Simulation summary

r²SCAN run on orthorhombic Ag3O6Se (Cmc21, #36) finished: bulk resistivity times mean free path along the axis where the product is largest = 315 ×10⁻¹⁶ Ω m²
r²SCAN run on orthorhombic Rh5Ba6O16 (Cmce, #64) finished: density of states at the Fermi level = 0.25 per eV per atom
r²SCAN run on rhombohedral Ga2InAu (R3m, #160) finished: Vzz(In) = -2.49 ×10²¹ V/m², EFG asymmetry (In) = 0.00, magnitude of CQ(In) = 46.4 MHz, highest In NQR frequency = 7.74 MHz
r²SCAN+U+rVV10 run on triclinic Sn2CrCsBr8 (P-1, #2) finished: energy above the ground-state hull = 22 meV per atom, calculated density = 4.45 g/cc, formation energy with SOC = -1.089 eV per atom
r²SCAN run on tetragonal PdYAs2 (P4/nmm, #129) finished: bulk resistivity times mean free path along the axis where the product is largest = 26.6 ×10⁻¹⁶ Ω m²
r²SCAN run on monoclinic Zn2Pd (C2/c, #15) finished: magnitude of CQ(Zn) = 10.8 MHz, highest Zn NQR frequency = 2.87 MHz
r²SCAN shifted to the HSE06 gap run on CsEu(SO4)2 (P-3) finished: refractive index n (λ → ∞) = 1.59, high-frequency dielectric constant = 2.53, refractive index at a wavelength of 589 nm = 1.64, optical anisotropy Δn in the long-wavelength limit = 0.028, birefringence at 589 nm = 0.028, Vd = 10
r²SCAN run on rhombohedral GaZnPtSr (R3m, #160) finished: mean net atomic charge of Sr from Bader analysis = 1.40 e, mean net atomic charge of Pt from Bader analysis = -1.54 e, mean net atomic charge of Zn from Bader analysis = -0.06 e, mean net atomic charge of Ga from Bader analysis = 0.20 e
r²SCAN run on Pd4AuZn3 (P4/mmm) finished: reflectance at 450 nm = 55 %, reflectance at 550 nm = 56 %, reflectance at 633 nm = 60 %, reflectance at 650 nm = 61 %
r²SCAN run on tetragonal GaCu4Y2Ge3 (P-4m2, #115) finished: mean atomic volume = 16.6 Å³ per atom
r²SCAN+rVV10 run on Fr2NaPuCl6 (Fm-3m) finished: magnetic moment = 0.00 μB/atom
r²SCAN run on orthorhombic ZnAs (Pbca, #61) finished: effective mass of electrons = 0.20 m0
r²SCAN+rVV10 run on monoclinic ThCeNa2Te4 (P2/m, #10) finished: bulk resistivity times mean free path along the axis where the product is largest = 49.1 ×10⁻¹⁶ Ω m², degree of spin polarization of the current = -1 %
r²SCAN run on monoclinic In2Zn2La3 (C2/m, #12) finished: E_form = -0.49 eV per atom
r²SCAN+U run on NiMnTaO6 (P42nm) finished: magnitude of CQ(Mn) = 15.2 MHz, highest Mn NQR frequency = 4.13 MHz, Vzz(Ta) = -20.2 ×10²¹ V/m², EFG asymmetry (Ta) = 0.02, magnitude of CQ(Ta) = 1550 MHz, highest Ta NQR frequency = 332 MHz
r²SCAN run on monoclinic NpY2Rb2O6 (C2/m, #12) finished: spacing between the uppermost valence band and the next one of like spin = 0.08 eV